Computed values

Formula	System	Theory	Remark	Result
tin–tungsten neutral-atom pair in isolation	lowest electronic state found, relative to the separate atoms	scalar-relativistic ωB97M-V	not checked against measurements	interatomic potential at 0.4 Å 8156.8 eV; interatomic potential at 0.45 Å 5627.6 eV; interatomic potential at 0.5 Å 4002.6 eV; interatomic potential at 0.6 Å 2179.6 eV; interatomic potential at 0.7 Å 1247.9 eV; interatomic potential at 0.8 Å 733.0 eV
nickel–lutetium neutral-atom pair in isolation	lowest electronic state found, relative to the separate atoms	scalar-relativistic MP2	not checked against measurements; far from CCSD(T), as second order isn't enough	interatomic potential at 1.3 Å 22.71 eV; interatomic potential at 1.4 Å 11.13 eV; interatomic potential at 1.5 Å 4.192 eV; interatomic potential at 1.6 Å 0.077 eV; interatomic potential at 1.8 Å -3.707 eV; interatomic potential at 2 Å -5.003 eV
helium–boron neutral-atom pair in isolation	lowest electronic state found, relative to the separate atoms	scalar-relativistic LDA	not checked against measurements	interatomic potential at 1.2 Å 1.689 eV; interatomic potential at 1.3 Å 1.244 eV; interatomic potential at 1.4 Å 0.917 eV; interatomic potential at 1.5 Å 0.669 eV; interatomic potential at 1.6 Å 0.479 eV; interatomic potential at 1.8 Å 0.224 eV
an isolated pair of neutral Rb and Zr atoms	lowest electronic state found, relative to the separate atoms	scalar-relativistic CCSD(T)	not checked against measurements	interatomic potential at 2.6 Å 0.427 eV; interatomic potential at 2.8 Å 0.047 eV; interatomic potential at 3 Å -0.185 eV
an isolated pair of neutral Cu and Kr atoms	lowest electronic state found, relative to the separate atoms	scalar-relativistic PBE0	not checked against measurements	interatomic potential at 1.2 Å 44.33 eV; interatomic potential at 1.3 Å 28.59 eV; interatomic potential at 1.4 Å 18.41 eV; interatomic potential at 1.5 Å 11.81 eV; interatomic potential at 1.6 Å 7.549 eV; interatomic potential at 1.8 Å 3.076 eV
rubidium–ruthenium neutral-atom pair in isolation	lowest electronic state found, relative to the separate atoms	scalar-relativistic LDA	not checked against measurements	interatomic potential at 2.2 Å -1.132 eV; interatomic potential at 2.4 Å -1.397 eV; interatomic potential at 2.6 Å -1.493 eV
an isolated pair of neutral P and Tl atoms	lowest electronic state found, relative to the separate atoms	scalar-relativistic ωB97M-V	not checked against measurements; lacks spin-orbit coupling, which matters here	interatomic potential at 1.6 Å 9.436 eV; interatomic potential at 1.8 Å 2.956 eV; interatomic potential at 2 Å 0.307 eV; interatomic potential at 2.2 Å -1.048 eV; interatomic potential at 2.4 Å -1.507 eV
zinc–strontium neutral-atom pair in isolation	lowest electronic state found, relative to the separate atoms	scalar-relativistic r²SCAN	not checked against measurements	interatomic potential at 0.6 Å 1031.0 eV; interatomic potential at 0.7 Å 568.1 eV; interatomic potential at 0.8 Å 327.1 eV; interatomic potential at 0.9 Å 199.4 eV; interatomic potential at 1 Å 127.1 eV; interatomic potential at 1.1 Å 83.35 eV